formula	space group	case	method	remark	result
Ni(iPr-amd)2 adsorbed on Al/Ni-terminated NiAl(110) precovered with 12.2 Al per nm²	-	1.64 nm² cell, iPr-amd: N,N'-diisopropylacetamidinate	optB88-vdW//rev-vdW-DF2	the same calculation in rev-vdW-DF2 missed its lab check on clean surfaces; it binds differently on the clean surface	change in adsorption energy relative to the clean surface (positive = weaker binding) 0.21 eV
(3 NH2 + 1 NH3) per 4 top Al atoms on AlN(0001)	-	trimethoxy(propyl)silane adsorbed, 1.00 nm² of surface per supercell	HSE06-D3(BJ)//r²SCAN+rVV10	not checked against measurements; the polar slab has an unscreened field	molecular adsorption energy, E(surface + molecule) − E(surface) − E(molecule) -0.80 eV
cubic yttrium(III) oxide	Ia-3	H in an interstitial position, charge +1, C1 symmetry, local vibrational mode: the 3rd highest of 3, a bend or wag of H across its bond to O	r²SCAN	-	wave number within the harmonic approximation 838 cm^-1; harmonic LVM frequency with one ¹⁶O located 0.99 Å from the defect H replaced by ¹⁸O 837 cm^-1
SiHI* -> SiI* + H* on IrSi(011) with Si termination, in the b < a < c setting	-	-	optB88-vdW//rev-vdW-DF2	not checked against measurements; an adsorbate has partly split	ΔE of reaction with adsorbates at infinite separation 0.17 eV
carborundum	P63mc	Sn_Si at a triple Shockley stacking fault (3SSF) of type (5,3) on (0001), 4H polytype, Zhdanov notation read toward the Si face, charge state 0, relative to the same defect at the bulk h site	PBEsol on rescaled r²SCAN geometries (VASP)	not checked against measurements	site energy E_site in cubic (ABC) stacking at a distance of 0.9 Å from the central plane of the fault in the anion-face direction 0.040 eV; E_seg (hexagonal stacking, 1.6 Å from the fault midplane toward the cation face) -0.002 eV
(Mg, Ge)-codoped w-GaN with Mg on 4.17% and Ge on 4.17% of cation sites	-	zero external stress, random alloy modelled by one Ga44Mg2Ge2N48 SQS, no domain walls	GGA-PBEsol	the same calculation in r2SCAN+rVV10 missed its lab check	piezoelectric strain coefficient d33 2.8 pm/V; piezoelectric strain coefficient d31 -1.5 pm/V; piezoelectric strain coefficient d15 -3.3 pm/V; thin-film piezoelectric coefficient d33,f along c, substrate-clamped 2.09 pm/V
gas-phase reaction Al(CH2CHCH2)Cl2 → AlCl2 + CH2CHCH2	-	-	ωB97M(2)//PBE0-D3(BJ)	not checked against measurements	reaction enthalpy ΔrH at T = 298 K 282.8 kJ/mol
CHC/NiSi(111), Ni/Si-terminated surface	-	slab area 1.16 × 10⁻¹⁴ cm² per cell	RPBE//rev-vdW-DF2	not checked against measurements	mean formation energy per adsorbate at 0.9 per nm², against CH4(g) and H2(g) 3.65 eV